Simulation summary

HSE06 ΔSCF on r²SCAN geometries predicts that P_Ga in monoclinic gallium oxide (charge +2, on the Ga site with 4 O at 1.84 to 1.87 Å, atom: Ga with 6 O at 1.90 to 2.42 Å, 3.6 Å from the defect) (remark: such values missed their lab check, which had only other elements) has a Ga 2p XPS chemical shift vs. the equivalent site in the defect-free crystal of 0.79 eV and a Ga 2p core-level binding energy shift relative to the average over Ga sites in the perfect crystal of 0.75 eV. rev-vdW-DF2//r²SCAN+rVV10 predicts that the reaction BH3(g) → BH2* + H* (dissociative adsorption) at the two atoms of one dimer (bare Si and bare Si) on clean Si0.5Ge0.5(001)-2×1 (2.46 nm² cell) (remark: not checked against measurements; one random arrangement of the alloy) has an E_ads of the unreacted molecule (negative = bound) of -1.89 eV and an energy of the product relative to the separated reactants of -1.83 eV.